Simulation summary

formula & case & theory & result \\
\hline
transition state of the gas-phase silylation Mo(CH2CHCH2)Cp(CO)2 + Si2Cl6 → Mo(SiCl3)Cp(CO)2 + SiCl3CH2CHCH2 & singlet path & ωB97X-D3(BJ) & modulus of the imaginary frequency ω‡ 76 cm^-1; H–Si bond length (additional bond between the reactants) 2.63 angstrom; MBO of the extra H–Si bond between the two reactants 0.15; net charge of the first reactant fragment from Hirshfeld population analysis 0.57 e \\
transition structure for forming ReCl$_4$ and CH$_3$Cl from ReCl$_5$ and CH$_3$ by gas-phase abstraction & quartet path & ωB97X-D3(BJ) & modulus of the imaginary frequency ω‡ 306 cm^-1; net charge of the first reactant fragment from Hirshfeld population analysis -0.10 e; net spin population on the first reactant fragment 2.25 \\